crystal & space group & case & functional & calculated E_gap [eV] \\
\hline
ZnCd3Sn4As6Sb2 & P1 & - & HSE06 & 0.21 \\
(001)-oriented Ti8Al surface & I4/mmm & 7.9 Å slab & HSE06 & 0.00 \\